First-principles data

[DFT (PBEsol)] SZn (space group R3m, no. 160), on the lattice of ZnSe: lowest q = 0 optical phonon frequency ν_opt (minus sign if imaginary) = 68.63 cm^-1, direction-averaged optical dielectric constant = 6.223, directionally averaged long-wavelength refractive index = 2.494, birefringence Δn (ne − no) = 0.014 [expt.: unstrained SZn (phase not stated): electronic permittivity = 5.13 (square of refractive index), refractive index = 2.356 (Ag-activated); unstrained SZn (wurtzite, P63mc): size of the birefringence = 0.004 (single crystal, at 1400 nm)]
[MACE-MPA-0 (machine-learned potential)] In2TaTi3 (space group P4/mmm, no. 123): lowest q = 0 optical phonon frequency ν_opt (minus sign if imaginary) = 80.69 cm^-1